tetragonal Ca2MgPt7P3 (I-4m2, no. 119), neutral Pt on the P site (Pt_{P}) (4-fold site), 26-atom supercell by DFT-HSE06 -> DOS within ~0.4 eV of EF 0.263 states/eV per atom
orthorhombic La3B4 (Immm, no. 71), neutral B vacancy (V_{B}) (site 2 of 2), 35-atom supercell by DFT-PBEsol -> DOS within ~0.4 eV of EF 0.719 states/eV per atom
tetragonal Y2Ir4Ge3Si (P-4m2, no. 115) by r2SCAN+SOC -> DOS within ~0.4 eV of EF 0.438 states/eV per atom
monoclinic Zr2Ti6Si7Ge (Cm, no. 8), neutral Si vacancy (V_{Si}) (site 4 of 5), 32-atom supercell by DFT-HSE06 -> DOS within ~0.4 eV of EF 0.380 states/eV per atom
Cu3Sn (P63/mmc) by DFT-HSE06 -> DOS within ~0.4 eV of EF 0.217 states/eV per atom
tetragonal TiMnFe2Ir2Al2 (P-4m2, no. 115), substitutional Ru impurity at the Fe site (Ru_{Fe}), 1 in every 8 substituted by TM -> DOS within ~0.4 eV of EF 0.440 states/eV per atom, electron spin polarization in an energy window around EF 87.46 %, total magnetic moment per cell 12.01 μ_B, maximum local spin moment 2.800 μ_B
Y3NiLi2Al3 (P-62m) by optPBE-vdW -> DOS within ~0.4 eV of EF 0.825 states/eV per atom
Zn3Ga5 (R-3m) by DFT (LDA) (remark: doubtful) -> DOS within ~0.4 eV of EF 0.385 states/eV per atom
orthorhombic In2Al (Fddd, no. 70) by DFT-r2SCAN (remark: doubtful) -> DOS within ~0.4 eV of EF 0.381 states/eV per atom
monoclinic Ba7ZrCa4Au4 (Cm, no. 8), pair in the middle configuration by DFT-PBEsol -> DOS within ~0.4 eV of EF 1.049 states/eV per atom
rhombohedral Mg2YPd4Sn (R-3m, no. 166) by DFT-r2SCAN -> DOS within ~0.4 eV of EF 0.311 states/eV per atom
GeSi7 (C2/m) by AM05 -> DOS within ~0.4 eV of EF 0.467 states/eV per atom
Ti3WAl2 (P4/mmm), Re substituting for W, 1 in 4 by optB88-vdW -> DOS within ~0.4 eV of EF 0.749 states/eV per atom
hexagonal WAl5 (P6322, no. 182) by PBEsol+SOC -> DOS within ~0.4 eV of EF 0.188 states/eV per atom
monoclinic Ti4TaNb3C8 (C2/m, no. 12), neutral Ti vacancy (V_{Ti}) (site 1 of 2), 48-atom supercell by DFT-PBEsol -> DOS within ~0.4 eV of EF 0.280 states/eV per atom
monoclinic Ti3Pt4Si4 (C2/m, no. 12), neutral Pt on the Ti site (Pt_{Ti}) (13-fold site), 33-atom supercell by vdW-DF3-opt2 -> DOS within ~0.4 eV of EF 0.572 states/eV per atom
monoclinic MnFePt2Ni7 (Cm, no. 8) by DFT-r2SCAN -> DOS within ~0.4 eV of EF 0.845 states/eV per atom, electron spin polarization in an energy window around EF -62.48 %, maximum local spin moment 3.669 μ_B, mixing enthalpy with respect to C2/m Mn2Pt2Ni7 and C2/m Fe2Pt2Ni7 2.361 meV/atom
Rh6In3B2Sn2 (P-62m) by DFT-PBEsol -> DOS within ~0.4 eV of EF 0.354 states/eV per atom
orthorhombic Mg2YPd (Cmcm, no. 63) by r2SCAN+SOC -> DOS within ~0.4 eV of EF 0.527 states/eV per atom
TiTa2C2 (C2/c), B substituting for C, 1 in 12 by DFT-PBEsol -> DOS within ~0.4 eV of EF 0.492 states/eV per atom
Hf3TaS4Se4 (Cm), neutral Se vacancy (site 1 of 4), 24-atom cell by rev-vdW-DF2 -> DOS within ~0.4 eV of EF 0.388 states/eV per atom
Mo4AgCuAl10 (Pmmm), neutral Al-on-Mo antisite (site 1 of 3), 32-atom cell by DFT-r2SCAN -> DOS within ~0.4 eV of EF 0.261 states/eV per atom
WSi4C5 (R3m), Nb substituting for W, 1 in 4 by HSEsol -> DOS within ~0.4 eV of EF 0.147 states/eV per atom
orthorhombic Hf2TaIr5 (Pbam, no. 55) by DFT-r2SCAN -> DOS within ~0.4 eV of EF 0.431 states/eV per atom, mixing enthalpy with respect to Pbam Hf3Ir5 and Pbam Ta3Ir5 -25.41 meV/atom